Simulation summary

At the r2SCAN level, orthorhombic ZrHf3C4 (Pmmm, orthorhombic) shows an electrical resistivity at 300 K of 15 μΩ cm.

At the LDA level, Nb2WB6 (R-3m) shows a DOS within ~0.4 eV of EF of 0.390 states/eV per atom.

According to PBEsol, rhombohedral CuBiS2 (R-3m, rhombohedral) (remark: without LO-TO splitting) has a highest optical phonon frequency at Γ of 431 cm^-1.

At the GFN1-xTB (tight binding) level, trigonal GeBi4Te7 (P-3m1, trigonal) (uniaxial strain ε = -2.4% along [11-20]) shows a lowest optical phonon frequency at Γ (imaginary shown as negative) of -151.0 cm^-1.

At the PBEsol level, tetragonal Sr2Sc2O5 (P4/mmm, tetragonal) shows a formation enthalpy of -3.2 eV atom⁻¹.

According to HSE06, tetragonal AgGaZn5 (P4/mmm, tetragonal) (remark: without LO-TO splitting) has a highest optical phonon frequency at Γ of 183 cm^-1.

According to PBEsol+DMFT, tetragonal CaTiPt2In (I-4m2, tetragonal) has a largest screened d-shell local moment in the paramagnetic phase of 0.343 μB, an instantaneous d-shell moment (maximum over sites) of 1.650 μB and a mass enhancement m*/m of 1.182.

At the r2SCAN level, monoclinic InGaAl2N3Sb (Pm, monoclinic) (constrained to the InGaAl2N3As lattice) shows a DOS within ~0.2 eV of EF of 0.188 states/eV per atom.